DFT results

wurtzite ZnO(10-10) fluorinated to 11.9 F/nm², surface Zn atom (bonded to 3 O and 2 F; 1.4 Å below the adsorbate-free surface's top heavy atom) beside intact adsorbed aniline, at a coverage of 0.75/nm²
functional: PBEsol ΔSCF on r²SCAN+rVV10 geometries
remark: its lab check passed, but had no case like this; the surface is metastable, as it has a lower form; its calibration, in a metal, may not carry over; a bond of the surface opens
Zn 2p3/2 binding energy (referenced to the vacuum level of the adsorbate-free surface, calibrated to one measured line): 1027.80 eV